Simulation summary

We ran r2SCAN on ThZn2 [P6/mmm] and found that its mean Bader charge (Th) is 1.41 e and its mean Bader charge (Zn) is -0.71 e.
We ran r2SCAN on Ca5Pa3N8 [R-3m] and found that its mean Bader charge (Ca) is 1.44 e, its mean Bader charge (Pa) is 2.41 e and its mean Bader charge (N) is -1.80 e.
When alpha-ScO(OH) [Pnma] is calculated with r2SCAN, the mean Bader charge (Sc) is 2.12 e, the mean Bader charge (O) is -1.37 e and the mean Bader charge (H) is 0.62 e.
When Ca2Pd3Bi [R-3m] is calculated with r2SCAN, the mean Bader charge (Ca) is 1.37 e, the mean Bader charge (Pd) is -0.80 e and the mean Bader charge (Bi) is -0.33 e.
When CaLaPd4Ga2 [P-6m2] is calculated with r2SCAN, the mean Bader charge (Ca) is 1.40 e, the mean Bader charge (La) is 1.56 e, the mean Bader charge (Pd) is -0.85 e and the mean Bader charge (Ga) is 0.22 e.
We ran r2SCAN on Pt2HfGa [Fm-3m] and found that its mean Bader charge (Pt) is -1.24 e, its mean Bader charge (Hf) is 1.92 e and its mean Bader charge (Ga) is 0.56 e.
We ran r2SCAN on Sr3Sn4Bi [I4/mcm] and found that its mean Bader charge (Sr) is 1.37 e, its mean Bader charge (Sn) is -0.65 e and its mean Bader charge (Bi) is -1.52 e.
We ran r2SCAN on Sc2AuAl [P4/mmm] and found that its mean Bader charge (Sc) is 1.49 e, its mean Bader charge (Au) is -2.10 e and its mean Bader charge (Al) is -0.87 e.
We ran r2SCAN on TaFeIrPt [Pmmm] and found that its mean Bader charge (Ta) is 1.59 e, its mean Bader charge (Fe) is 0.40 e, its mean Bader charge (Ir) is -0.95 e and its mean Bader charge (Pt) is -1.04 e.
We ran r2SCAN on Ti3PO [Cmcm] and found that its mean Bader charge (Ti) is 1.18 e, its mean Bader charge (P) is -2.07 e and its mean Bader charge (O) is -1.48 e.
We ran r2SCAN on MgPd7As2Te2 [I4/mmm] and found that its mean Bader charge (Mg) is 1.62 e, its mean Bader charge (Pd) is -0.31 e, its mean Bader charge (As) is 0.18 e and its mean Bader charge (Te) is 0.11 e.
We ran r2SCAN on La2TiP2N6 [R-3m] and found that its mean Bader charge (La) is 2.01 e, its mean Bader charge (Ti) is 2.23 e, its mean Bader charge (P) is 2.78 e and its mean Bader charge (N) is -1.97 e.
We ran r2SCAN on Hf6Ga2B [P-62m] and found that its mean Bader charge (Hf) is 0.90 e, its mean Bader charge (Ga) is -1.63 e and its mean Bader charge (B) is -2.12 e.
When RhPd2Sb6 [P-31m] is calculated with r2SCAN, the mean Bader charge (Rh) is -0.53 e, the mean Bader charge (Pd) is -0.58 e and the mean Bader charge (Sb) is 0.28 e.
When Ag2Au3F6 [R-3c] is calculated with r2SCAN, the mean Bader charge (Ag) is 0.88 e, the mean Bader charge (Au) is 0.67 e and the mean Bader charge (F) is -0.63 e.
We ran r²SCAN+U on Ni2PdTiO6 [R3] and found that its mean Bader charge (Ni) is 1.34 e, its mean Bader charge (Pd) is 1.52 e, its mean Bader charge (Ti) is 2.37 e and its mean Bader charge (O) is -1.10 e.
We ran r²SCAN+rVV10 on Ni2VSe4 [P-42m] and found that its mean Bader charge (Ni) is 0.41 e, its mean Bader charge (V) is 1.35 e and its mean Bader charge (Se) is -0.54 e.
When LaMgIrZn2 [Imm2] is calculated with r2SCAN, the mean Bader charge (La) is 1.48 e, the mean Bader charge (Mg) is 1.50 e, the mean Bader charge (Ir) is -1.88 e and the mean Bader charge (Zn) is -0.56 e.
We ran r2SCAN on SrYAuS3 [P21/m] and found that its mean Bader charge (Sr) is 1.55 e, its mean Bader charge (Y) is 2.02 e, its mean Bader charge (Au) is -0.05 e and its mean Bader charge (S) is -1.17 e.
When ZrNb4Ru5 [P4/mmm] is calculated with r2SCAN, the mean Bader charge (Zr) is 1.53 e, the mean Bader charge (Nb) is 1.14 e and the mean Bader charge (Ru) is -1.21 e.
When Pb4Ga4GeS12 [P-42_1c] is calculated with r2SCAN, the mean Bader charge (Pb) is 1.13 e, the mean Bader charge (Ga) is 1.30 e, the mean Bader charge (Ge) is 1.43 e and the mean Bader charge (S) is -0.93 e.
When C4H6N4O7 [P-1] is calculated with r²SCAN+rVV10, the mean Bader charge (C) is 0.56 e, the mean Bader charge (H) is 0.22 e, the mean Bader charge (O) is -0.54 e and the mean Bader charge (N) is 0.06 e.
When Bi2NpMoO8 [C2/m] is calculated with r²SCAN+U, the mean Bader charge (Bi) is 2.03 e, the mean Bader charge (Np) is 2.81 e, the mean Bader charge (Mo) is 2.40 e and the mean Bader charge (O) is -1.16 e.
When BaNi(SeO3)2 [C2/c] is calculated with r²SCAN+U, the mean Bader charge (Ba) is 1.70 e, the mean Bader charge (Ni) is 1.30 e, the mean Bader charge (Se) is 2.04 e and the mean Bader charge (O) is -1.18 e.